Computed values

When LiMnNi4O8 in I-4m2 is calculated with DFT (r2SCAN), the net moment is 0.6 μB/atom.
When GdCuInO4 in I4mm, tetragonal (at 6 GPa) is calculated with LAK, the net moment is 1.0 μB/atom.
When O3-lithium nickelate (+1.5% biaxial strain in the (0001) plane, other dimensions held) is calculated with DFT (PBE), the net moment is 0.2 μB/atom.
We ran DFT (PBEsol) on TbYAl4 in P6/mmm (+2.4% biaxial strain in the (11-20) plane, other dimensions held) and found that its net moment is 1.0 μB/atom.
When a 2D sheet of FeBrCl (on the lattice of CuBrCl) is calculated with hybrid DFT (HSE06), the net moment is 1.3 μB/atom.
We ran DFT (PBE) on CdMnO2 in R-3m, rhombohedral (-2.4% biaxial strain in the (0001) plane) and found that its net moment is 1.2 μB/atom.
We ran PW91+U on InSbNi2O6 in R3, rhombohedral (+2% biaxial strain in the (0001) plane, other dimensions held) and found that its net moment is 0.0 μB/atom.
We ran DFT (PBE) on La4Mn3FeSi4 in Pmm2, orthorhombic and found that its net moment is 0.4 μB/atom.
We ran DFT (LDA) on Fe5Co6Pt in Pmmm (+1.8% shear strain between [100] and [001]) and found that its net moment is 1.9 μB/atom.
When O'3-sodium nickelate in C2/m, monoclinic (-3.6% biaxial strain in the (001) plane, other dimensions held) is calculated with DFT (LDA), the net moment is 0.2 μB/atom.
When Sr2TiMoO6 in I4/m, tetragonal is calculated with vdW-DF2, the net moment is 0.0 μB/atom.
We ran DFT (PBE) on RuNiCu2 in Cm (+1% biaxial strain in the (100) plane) and found that its net moment is 0.2 μB/atom.
We ran DFT (LDA) on Sr2RuTiO6 in P4/mmm (-0.8% biaxial strain in the (001) plane) (remark: doubtful) and found that its net moment is 0.0 μB/atom.
When perovskite SrVO3 is calculated with DFT (r2SCAN), the net moment is 0.2 μB/atom.
When MnFePt3Ni3 in P4mm, tetragonal is calculated with DFT (PBEsol), the net moment is 1.2 μB/atom.
We ran DFT (PBE) on a 2D sheet of VSe2 (vanadium(IV) selenide) (remark: doubtful) and found that its net moment is 0.2 μB/atom.
When Fe3Co2Mn in P4/mmm, tetragonal is calculated with LAK, the net moment is 2.5 μB/atom.
When Fe4Co3Ni in Cmmm, orthorhombic is calculated with DFT (PBE), the net moment is 2.1 μB/atom.
We ran DFT (r2SCAN) on Cs2K2Mn3O6 in C2/m, monoclinic and found that its net moment is 0.0 μB/atom.
We ran DFT (PBEsol) on Heusler MnPd2Ge (+3% biaxial strain in the (001) plane) and found that its net moment is 1.0 μB/atom. Experiment gives unstrained MnPd2Ge (L2_1, Fm-3m) a saturation moment per atom of 0.8 μB (additional phase present).
We ran vdW-DF-cx on Fe2CoNi in Fm-3m, cubic (at 12 GPa) and found that its net moment is 1.9 μB/atom.
We ran DFT (PBEsol) on ScTiO3 in R-3c, rhombohedral (on the lattice of ScYO3) and found that its net moment is 0.2 μB/atom.
We ran DFT (PBE) on Fe6BP in C2, monoclinic and found that its net moment is 1.5 μB/atom.
We ran DFT (LDA) on TlMnLaMoO6 in F-43m and found that its net moment is 0.4 μB/atom.
We ran DFT (PBEsol) on AgCrS2 (silver chromium disulfide) in C2/m, monoclinic (+2.4% biaxial strain in the (001) plane, other dimensions held) and found that its net moment is 0.0 μB/atom.
We ran PBE+U on Rb2MgNiF6 in R-3m, rhombohedral and found that its net moment is 0.2 μB/atom.
When Cs2MoNaF6 in Fm-3m (-1.2% biaxial strain in the (111) plane) is calculated with DFT (PBEsol), the net moment is 0.3 μB/atom.
When FeI2 in P-3m1 (+2% uniaxial strain along [11-20]) is calculated with rev-vdW-DF2, the net moment is 0.0 μB/atom.
When bcc nickel is calculated with DFT (r2SCAN), the net moment is 0.6 μB/atom. In the lab, Ni (bcc, Im-3m) shows a saturation moment per atom of 0.52 μB (film under 3.5 nm thick on GaAs(001)).
When Sc2RuBiO6 in R3, rhombohedral (-0.75% biaxial strain in the (0001) plane) is calculated with DFT (PBE), the net moment is 0.1 μB/atom.
When VPtSSe3 in P3m1, trigonal is calculated with PBEsol+D3(BJ)-ATM, the net moment is 0.2 μB/atom.
We ran DFT (PBEsol) on FeCrSiGe in P2_1, monoclinic (-0.5% biaxial strain in the (100) plane) and found that its net moment is 0.3 μB/atom.